Task: estimate the derived from HSE06, and from the study of self-trapping (r2SCAN, with the carrier's self-interaction removed), with any spin-orbit correction result for LiSrBiMoO6 (R3).
Answer: calculated electron polaron level relative to the valence band maximum, with any spin-orbit correction to Eg 1.30 eV

Q: What does derived from HSE06, and from the study of self-trapping (r2SCAN, with the carrier's self-interaction removed), with any spin-orbit correction give for Rb3Bi2(PO4)3 (C2/c)?
A: The calculated electron polaron level relative to the valence band maximum, with any spin-orbit correction to Eg is 0.73 eV.

Task: estimate the derived from HSE06, and from the study of self-trapping (r2SCAN, with the carrier's self-interaction removed), with any spin-orbit correction result for Bi2Si3O9 (P63/m).
Answer: calculated electron polaron level relative to the valence band maximum, with any spin-orbit correction to Eg 3.09 eV

Q: What does derived from HSE06, and from the study of self-trapping (r2SCAN, with the carrier's self-interaction removed), with any spin-orbit correction give for Cs4NaSnWO3F9 (R3m)?
A: The calculated electron polaron level relative to the valence band maximum, with any spin-orbit correction to Eg is 1.46 eV.

Q: What does derived from HSE06, and from the study of self-trapping (r2SCAN, with the carrier's self-interaction removed), with any spin-orbit correction give for RbNaTiGeO5 (Aem2)?
A: The calculated electron polaron level relative to the valence band maximum, with any spin-orbit correction to Eg is 2.57 eV.

Task: estimate the derived from HSE06, and from the study of self-trapping (r2SCAN, with the carrier's self-interaction removed), with any spin-orbit correction result for KTaMoO6 (Cc).
Answer: calculated electron polaron level relative to the valence band maximum, with any spin-orbit correction to Eg 1.07 eV

Q: What does derived from HSE06, and from the study of self-trapping (r2SCAN, with the carrier's self-interaction removed), with any spin-orbit correction give for Sr2CeZrO6 (R3)?
A: The calculated electron polaron level relative to the valence band maximum, with any spin-orbit correction to Eg is 2.48 eV.

Task: estimate the derived from HSE06, and from the study of self-trapping (r2SCAN, with the carrier's self-interaction removed), with any spin-orbit correction result for monazite-type BiPO4 (P21/c).
Answer: calculated electron polaron level relative to the valence band maximum, with any spin-orbit correction to Eg 2.72 eV